First-principles data

* freestanding monolayer h-BN with Nb substituted at the B site: rev-vdW-DF2 (remark: the electrons may not be bound; the conduction band edge is a weakly bound state; such values missed their lab check) transition level below conduction band (0/-1) 0.41 eV